First-principles data

Within GAM, Se on the Te site (SeTe) (site 3 of 8) in PtZr2HfTe8 (space group P3m1) (1/32 substitution) (remark: doubtful: it includes the strain energy of another functional's geometry) is found to have a substitution energy of -0.63 eV. Within r²SCAN, S on the P site (SP) in Pd3Ba8P (space group R-3m) (1/4 substitution) is found to have a substitution energy of -1.72 eV. Sn on the Sb site (SnSb) (site 3 of 3) in CuPd3Sr2Sb4 (space group P-4m2) (1/16 substitution) was studied in PET-OMAD-S (machine-learned potential), where its substitution energy equals 0.29 eV. Within MS2, Si on the Ge site (SiGe) in Al3PdZr3Ge2 (space group P31m) (1/6 substitution) (remark: doubtful: it includes the strain energy of another functional's geometry) is found to have a substitution energy of 0.03 eV. Within GGA-PBEsol, K on the Sr site (KSr) in AuMg2Sr (space group Cmcm) (1/8 substitution) is found to have a substitution energy of 1.18 eV. Within GGA-PBEsol, S on the N site (SN) (site 3 of 4) in Zr2Hf5C3N4 (space group Cm) (1/12 substitution) is found to have a substitution energy of 1.91 eV. Within r²SCAN, Au on the Ta site (AuTa) in C15 Cr2Ta (1/8 substitution) is found to have a substitution energy of 1.24 eV. Sb on the Si site (SbSi) (site 2 of 2) in HgMgSi2As4 (space group I-4) (1/16 substitution) was studied in GGA-PBEsol (remark: doubtful: the k-mesh, or the interpolation on it, may be too coarse), where its substitution energy equals 1.23 eV. Within GAM, Ag on the Pd site (AgPd) in PdTiSi (space group Pnma) (1/8 substitution) is found to have a substitution energy of 2.00 eV. Within r²SCAN, Ge substituting for Ga (site 1 of 3) in Ca3Ga5 (space group P21/m) (1 in 20) is found to have a substitution energy of -0.33 eV. Within HSE06, H on the O site (HO) (5-fold site) in gamma-Ta2Ba4O9 (space group P6_3/m) (1/18 substitution) is found to have a substitution energy of 5.36 eV. Within AM05, Sr on the Cs site (SrCs) in NiKCs2F6 (space group Fm-3m) (1/8 substitution) (remark: doubtful: it includes the strain energy of another functional's geometry) is found to have a substitution energy of -3.40 eV. Within r²SCAN, P on the O site (PO) (next to 1 Ga) in GaMnCa2O5 (space group Cm) (1/20 substitution) is found to have a substitution energy of 5.24 eV. Within HSE06, Hg on the Cd site (HgCd) in cinnabar-type cadmium(II) telluride (space group P3_121) (1/12 substitution) (remark: doubtful: it includes the strain energy of another functional's geometry) is found to have a substitution energy of 0.63 eV. Within r²SCAN, Ag on the Pt site (AgPt) in PtFe2 (space group Fd-3m) (1/8 substitution) is found to have a substitution energy of 1.30 eV. Within r²SCAN, In substituting for Mg in MgZrPtPd (space group F-43m) (1 in 8) is found to have a substitution energy of 0.14 eV.